[r2SCAN+rVV10] TaCl5 adsorbed on Ge(100)-(2×1), with one H on each dimer atom, coverage 0.78 per nm², intact: d_min(Ta_ads-H_surf) = 1.99 Å, maximum adsorption-induced Ta–Cl bond length change = 0.068 Å
[r2SCAN+rVV10] TaCl5 on the fully Si–H terminated Si(111) surface, coverage 0.87 per nm², intact: d_min(Ta_ads-H_surf) = 2.32 Å, maximum adsorption-induced Ta–Cl bond length change = 0.045 Å